formula  symmetry  case  functional  remark  result
clean Cu(100)  -  ordered monolayer of the phosphonic acid C12H24F3O3P (R-PO(OH)2 → RPO3H* + ½ H2, R = 12,12,12-trifluorododecyl)  BEEF-vdW on rev-vdW-DF2 geometries  this kind of calculation missed its lab check  packing density with the lowest energy per molecule (out of 3.16, 3.94 and 4.51) 3.94 molecules/nm²
Ru diffusion along the coincidence interface of Cu(111) with β-Si3N4(0001)  -  matched at 9:1 surface cells, rotated by 0°, Si3N4 strained by -0.3% and -0.3%  PBEsol  the same calculation in r2SCAN missed its lab check; an idealized interface; may depend on the cell's width  migration barrier of the Ru interstitial or interstitialcy (along [-101]) 2.35 eV; migration barrier of the Ru interstitial or interstitialcy (along [1-21]) 2.35 eV
SiGe etching by aqueous OH⁻ plus N(CH$_{3}$)$_{4}$⁺ (cluster SiH(GeH$_{3}$)(OH)-GeH$_{3}$, Si-Ge bond broken)  -  3 further explicit waters, etchant at 1 mol/L, its parts already together, associative path  ωB97M-V/SMD//B3LYP-D4  this method missed its lab check  electronic energy of the reactant complex relative to the separated reactants -86.7 kJ/mol; electronic energy of the first transition state relative to the separated reactants (Si-O forms) -32.5 kJ/mol; electronic energy of the first intermediate relative to the separated reactants (adduct) -74.3 kJ/mol; electronic energy of the second transition state relative to the separated reactants (Si-Ge breaks) -73.7 kJ/mol; electronic energy of the second intermediate relative to the separated reactants (with the bond broken and a new group on the center) -101.7 kJ/mol; electronic energy of the third transition state relative to the separated reactants (H transfer) -74.5 kJ/mol
adsorbate-free Ge(001)-(2×1)  -  reaction SbH3(g) → SbH2* + H* (dissociative adsorption; SbH2 goes to the Ge atom and H to the Sn atom) at neighbouring atoms of two dimers in one row (bare Ge and bare Sn), 2.56 nm² cell  HSE06-D3(BJ)//r2SCAN+rVV10  not checked against measurements  adsorption energy before reaction (negative if bound) -1.01 eV; reaction energy (from the separated reactants to the product) -1.45 eV
thermal (non-plasma) ALD of TiSi2 on the Si/Ti-terminated C54-TiSi2(131) surface (lattice axes a < b < c), TiI4 first, then SiHCl3, then H2  -  doses: 10 Pa for 2 s then 100 Pa for 10 s then 100 Pa for 10 s, with 5 s purges  a mean-field microkinetic model on rev-vdW-DF2 (worse than guessing on published processes)  this model missed its lab check; some by-products' volatility is assumed; etching; that may be false, as this functional puts deposition too far uphill; etching may be this functional's error  net Si growth per cycle (400 °C) -0.83 atoms/nm²; net Ti growth per cycle (400 °C) -0.41 atoms/nm²
α-cristobalite SiO$_{2}$(101) slab with 4.9 single Si–OH groups per square nanometer of surface  -  reaction O-SnBr3* + H2O → O-SnBr2(OH)* + HBr (co-reactant's ligand exchange; following O-H* + SnBr4 → O-SnBr3* + HBr; the grafted Sn is bonded to one O of the surface), 1.63 nm² cell  r2SCAN+rVV10  not checked against measurements  adsorption energy before reaction (negative if bound) -1.04 eV; reaction energy (from the separated reactants to the separated products) 0.52 eV; reaction energy (from the separated reactants to the adsorbed products, before desorption) 0.05 eV; desorption energy of the gaseous product 0.47 eV
solid Cu(tfac)2  -  molecular crystal, space group P-1, 1 formula unit per primitive cell  rev-vdW-DF2  this method missed its lab check on differences between like compounds; melting and decomposition are ignored; this method overstates metal-organics' vapor pressures, on average over tenfold; a very soft mode may overstate the entropy and pressure; this functional's sublimation energies depend on the pseudopotentials  log10 of the vapor pressure in Pa (75 °C) 0.1
wurtzite GaN  P6$_{3}$mc  complex formed by a Zn-for-Ga substitution and a Ga monovacancy, charge -1, spin 3/2, about C1 symmetry, nucleus: Ga with 4 N at 1.93 to 1.95 Å, 5.16 Å from the atom with the most spin  r2SCAN on HSE06 geometries  -  net spin on the atom (in its Voronoi cell) -0.005 electrons
C/Al$_{3}$Ti(110) (Al-terminated surface)  -  1.4 C atoms/nm², most stable site  r2SCAN+rVV10 on rescaled rev-vdW-DF2 geometries  the same calculation in rev-vdW-DF2 missed its lab check on pure metals  adsorption energy (C taken from gaseous CH4 minus 2 H2, negative if exothermic) 2.39 eV
zinc interstitial in amorphous Y$_{2}$O$_{3}$  -  charge +2, Fermi level at mid-gap, mean over cells' lowest sites  DD-PBE0 on r2SCAN geometries  not checked against measurements; a learned potential made the glass; the glass settled further in some cells  solution energy (against a free Zn atom) -2.62 eV
amorphous In-Ga-Zn-O (In:Ga:Zn = 2:3:1)  -  O atom (bonded to 1 In, 1 Ga and 1 Zn; to 2 In, 1 Ga and 1 Zn without the defect; 3.24 Å from the defect) at an O vacancy holding one H (charge -1; as H on metal; the missing O was bonded to 3 In and 1 Ga; nearest metals Ga at 2.0 Å, In at 2.3 Å, In at 2.3 Å, In at 2.4 Å and Ga at 2.8 Å)  r²SCAN  such values missed their lab check; a learned potential made the glass; it may ionize in a larger cell; metals trap two of the electrons, and in HSE06 such forms are almost never as stable as charge +1; includes a lasting rearrangement of the glass  quadrupole coupling C_Q of ¹⁷O 5.17 MHz; field-gradient asymmetry η 0.21
diamond-cubic Ge  Fd-3m  P on Ge's site next to a vacancy of Ge, net spin 1 μB at charge 0 and 0 μB at charge -1  HISS  the spin is unsure; a lower electronic state was found; such values missed their lab check  vertical emission energy if radiative (electron capture at charge 0) 0.42 eV; vertical photoionization energy (electron release from charge -1) 0.87 eV; vertical emission energy if radiative (hole capture at charge -1) 0.20 eV; vertical photoionization energy (hole release from charge 0) 0.64 eV